Computed values

hydroxylated monoclinic HfO2(001), with 7.6 bridging OH per nm², reaction O-Hf(NEtMe)3* + H2O → O-Hf(NEtMe)2(OH)* + HNEtMe (co-reactant's ligand exchange; following O-H* + Hf(NEtMe)4 → O-Hf(NEtMe)3* + HNEtMe; the grafted Hf is bonded to two O and one OH of the surface), 1.06 nm² cell by r²SCAN+rVV10 => transition-state Bader charge of the reacting Hf atom 2.64 e, transition-state Bader charge of the reacting N atom -1.24 e, transition-state Bader charge of the reacting O atom -1.22 e, transition-state Bader charge of the reacting H atom 0.58 e